At the PBE level, cubic YNi₅ (space group F4̄3m, no. 216) shows a ΔEf of -0.2 eV atom⁻¹. Measurements on YNi5 (CaCu5 type) find a formation enthalpy of -204.6 kJ/mol.